Task: estimate the RPBE ΔSCF on r2SCAN+rVV10 geometries result for a surface Ru atom (bonded to 9 Ru, and to N of the adsorbate; 1.1 Å below the adsorbate-free surface's top heavy atom) beside intact adsorbed SiH3(NMe2) on O-precovered Ru(0001) (0.25 ML, hcp sites, 2×2) (adsorbate coverage of 0.99 per nm²) (remark: its lab check passed, but had no case like this; at best metastable, as a reacted form is lower).
Answer: ruthenium 3d5/2 electron binding energy below the Fermi level after calibration against a single experimental peak 279.64 eV and Ru 3d5/2 BE shift from the substrate signal -0.35 eV

Task: estimate the r2SCAN result for the Σ5 (210)[001] symmetric tilt grain boundary in C11b MoSi2.
Answer: nearest-neighbor Mo-Mo distance (shortest) 2.94 angstrom, d_min(Mo-Si) 2.45 angstrom and nearest-neighbor Si-Si distance (shortest) 2.47 angstrom

Q: What does rev-vdW-DF2//r2SCAN+rVV10 give for the ligand transfer F* + Hhfac → hfac* + HF, which hands hfac to a top Hf atom (originally bonded to 5 F and 3 O) on fluorinated monoclinic HfO2(-111), with 18.3 F per nm² (1.31 nm² cell) (remark: not checked against measurements; includes a rearrangement after desorption; the starting site has a lower form; the surface is metastable, as it has a lower form)?
A: The E_des(product) is -0.04 eV.

Task: estimate the HSE06 on r2SCAN geometries result for an O atom (bonded to 1 In and 2 Ga; 3.74 Å from the defect) at interstitial H (charge -1; as H on metal; nearest metals Zn at 1.7 Å, In at 2.1 Å, Zn at 2.9 Å, In at 2.9 Å and Ga at 3.3 Å) in reduced-density amorphous InGaZnO₄ (ρ = 4.75 g cm⁻³) (remark: such values missed their lab check; a learned potential made the glass; usually not the lowest form at this charge).
Answer: ¹⁷O quadrupolar coupling constant C_Q 5.66 MHz

Q: What does CCSD(T)-corrected RPA+rSE//r2SCAN+rVV10 give for H2O adsorbed on Si(100)-(2×1), with one Cl on each dimer atom (coverage 0.85 per nm², intact) (remark: not checked against measurements)?
A: The binding energy to the surface (negative if bound) is -0.32 eV.

Task: estimate the transition-state theory on r2SCAN+rVV10 result for the reaction [C4H10O3P]* + Ru(chd)(CO)3 → [C4H10O3P]Ru(chd)(CO)2* + CO (Ru(chd)(CO)3 = tricarbonyl(1,3-cyclohexadiene)ruthenium) at a full inhibitor layer of butylphosphonic acid (bound by BuPO3H2 + OH* → PC4H10O3* + H2O; 3.4 per nm²), less one molecule per cell, on non-crystalline SiO₂ with 4.1 surface OH groups per square nanometer (supercell area 1.45 nm², p_gas = 10 Pa) (remark: not checked against measurements; no saddle was found; one patch of a glass that a learned potential made; the products lie above the transition state; the slab has a lower form; with estimated vibrations).
Answer: log10 of the reaction probability at 250 °C -11.8

Task: estimate the HSE06 on r2SCAN geometries result for an In atom (bonded to 5 O; 2.75 Å from the defect) at interstitial H (charge -1; as a hydroxyl; nearest metals Zn at 2.3 Å, Zn at 2.4 Å, Zn at 2.5 Å, In at 2.8 Å and Zn at 3.0 Å) in non-crystalline In-Zn oxide of metal composition In:Zn = 1:2 (remark: such values missed their lab check, which had only other elements; a learned potential made the glass; metals trap two of the electrons, and in HSE06 such forms are almost never as stable as charge +1).
Answer: quadrupole coupling constant C_Q of ¹¹⁵In 85 MHz

Task: estimate the r2SCAN+rVV10 result for β-phase Si₃N₄(0001) with 6.0 nm⁻² NH₂ and 6.0 nm⁻² NH, with 6.0 nm⁻² NH₂ exchanged for Br (1.50 nm² surface cell).
Answer: average Bader charge, before surface modification, on surface Si atoms that receive 1 added Br 3.22 e, Q_Bader (mean, after modification) of surface Si bonded to 1 added Br 3.13 e, starting mean length of the surviving Si–N back bonds at surface Si to which 1 added Br will be bonded 1.723 angstrom and mean interatomic distance along intact Si–N back bonds in the modified surface, for surface Si binding 1 added Br 1.709 angstrom

Task: estimate the r2SCAN-D4/SMD//B3LYP-D4 with 12 explicit outer waters result for the aqueous half-reaction [Ir(OH)4(H2O)2] + e⁻ ⇌ [Ir(OH)4(H2O)2]⁻ (remark: the method's mean absolute error on like measurements is 0.30 V).
Answer: standard-state reduction potential referenced to SHE 0.03 V

Q: What does HSE06 + Boltzmann transport with a constant relaxation time give for cubic lanthanum hexaboride (space group Pm3̄m) (r2SCAN-optimized geometry) (remark: the same calculation in r2SCAN missed its lab check on Hall coefficients for a constant mean free path)?
A: The ordinary RH at 295 K (low-field limit, negative if electron-like) is -4.27 ×10⁻¹⁰ m³/C.

Task: estimate the r2SCAN+rVV10 on rescaled rev-vdW-DF2 geometries result for substitutional B at a top-layer Al site of the Al-terminated RuAl(100) surface (remark: the same calculation in rev-vdW-DF2 missed its lab check on pure metals; run without spin, though it may be magnetic).
Answer: E_form(B_Al) with respect to BH₃(g) − 3/2 H₂(g) and solid Al -0.46 eV and ΔE_seg (this site minus the equivalent site at 5.8 Å depth) -1.73 eV

Task: estimate the transition-state theory on rev-vdW-DF2//r2SCAN+rVV10 result for bis(ethylcyclopentadienyl)ruthenium adsorbed on a full inhibitor layer of aniline (bound by aniline → C6H6N* + ½ H2; 2.6 per nm²), less one molecule per cell, on Mo (110), bare (supercell area 1.54 nm², p_gas = 10 Pa) (remark: not checked against measurements; with estimated vibrations).
Answer: log10 of the equilibrium fractional coverage of the molecular (non-dissociated) precursor state at 250 °C, ignoring its reactions -4.8